DFT results

| Compound | Space group | Functional | Remark | Total energy with respect to the CuPt structure type [meV per atom] |
|---|---|---|---|---|
| Mn-Fe compound MnFe | Pm-3m, cubic | DFT-LDA | doubtful: it includes the strain energy of another functional's geometry | 160.2 |